DFT results

* Si5CGe4 (space group I-4m2), shear strain of +1.2% between the [110] and [001] directions: PET-OMAD-S (machine-learned potential) energy relative to the unstrained cell 0.490 meV/atom, shear stress 0.739 GPa
* GaAl2PAs2 (space group I-4m2), (001)-plane biaxial strain: +2.4%: r²SCAN energy relative to the unstrained cell 9.577 meV/atom, mean in-plane stress, positive in tension 2.860 GPa